DFT results

rhombohedral Mg2Cd3S4Te (space group R3m, No. 160)
functional: DFT-r2SCAN
density: 4.049 g/cm³
mean distance to the nearest neighbour: 2.538 Å
lattice constant a: 4.204 Å
lattice constant c: 51.59 Å
mean distance from the Cd site to its 4 nearest neighbours: 2.558 Å

tetragonal Ba3GeSe5 (space group I4/mcm, No. 140)
functional: DFT-r2SCAN
density: 5.223 g/cm³
mean distance to the nearest neighbour: 2.780 Å
lattice constant a: 8.784 Å
lattice constant c: 14.50 Å
mean distance from the Ge site to its 4 nearest neighbours: 2.332 Å